r2SCAN meta-GGA run on orthorhombic RhNi₆Cu₅ in #71 (remark: doubtful) finished: ΔEf = 0.06 eV/atom
r2SCAN+D3(BJ) run on monoclinic In₂SSeTe in #6 finished: orientationally averaged effective hole mass (harmonic average) = 0.456 m_0
PET-OMAD-S (machine-learned potential) run on orthorhombic CdBe₄S₃Te₂ in #44 finished: K0 = 70 GPa
OFR2 run on rhombohedral ordered Ge₀.₈Si₀.₂C in #160, at 8 GPa finished: density of electronic states g(E) within roughly 0.2 eV on either side of the Fermi level = 0.188 states/eV per atom
DFT (PBEsol) run on Ti3V2Hf3 in Immm, at 12 GPa finished: density of electronic states g(E) within roughly 0.2 eV on either side of the Fermi level = 1.607 states/eV per atom
r2SCAN meta-GGA run on rhombohedral Y₂ScGaO₆ in #148 finished: calculated density = 5.413 g cm⁻³, mean NN distance = 2.041 angstrom, lattice parameter along the a axis = 5.558 angstrom, c-axis lattice parameter = 13.36 angstrom, Ga-site bond length averaged over the 6 nearest neighbours = 1.983 angstrom
DFT-LDA run on orthorhombic ZrSi₃C₄ in #38 (remark: doubtful: it includes the strain energy of another functional's geometry) finished: ΔEf = 0.00 eV/atom
DFT (PBEsol) run on rhombohedral NbMoCo₁₀ in #148 finished: density of electronic states g(E) within roughly 0.4 eV on either side of the Fermi level = 1.284 states/eV per atom, spin polarization P close to the Fermi level = -29.99 %, largest local spin magnetic moment μ_spin = 1.071 μB